Calculated properties

r2SCAN+rVV10 gives a neutral Si atom on C's site in H-covered diamond(001)-2×1 (1.01 nm² cell) a mean silicon–host bond length in the ninth atomic layer of 1.72 Å.